Simulation summary

According to DFT (r2SCAN), Ta4Nb5Rh2 [C2/m] has a L* of 84, a color coordinate a* of -1, a b* of 7 and a chroma in the CIE L*a*b* colour space of 7.
According to DFT (r2SCAN), Sr2Ag5In4 [Fmmm] has a L* of 83, a color coordinate a* of -1, a b* of 1 and a chroma in the CIE L*a*b* colour space of 2.